Calculated properties

HSE06 on r²SCAN geometries predicts that an O atom (bonded to 1 In, 1 Ga and 2 Zn; 2.96 Å from the defect) at an O vacancy holding one H (charge +1; as H on metal; the missing O was bonded to 1 In, 1 Ga and 1 Zn; nearest metals Zn at 1.7 Å, In at 2.1 Å, Ga at 2.5 Å, Ga at 3.0 Å and Zn at 3.6 Å) in amorphous 2:1:1 indium-gallium-zinc oxide (remark: such values missed their lab check; a learned potential made the glass; includes a lasting rearrangement of the glass) has a NQCC C_Q for ¹⁷O of -2.28 MHz.
r²SCAN+rVV10 predicts that a top Al atom (originally bonded to 3 O) carrying 3 Cl and 1 py (the surface has 3 H on its O atoms; py = pyridine) on clean α-Al2O3(0001) (1.37 nm² cell) (remark: a state may be metastable) has a net Bader charge on the Al atom of 2.51 e, a Q_Bader(ligands, total) of -2.51 e, an Al atom outward displacement of 2.14 Å, a minimum bond length of the Al atom to the surface of 1.77 Å and a number of surface atoms still bonded to the Al atom of 1.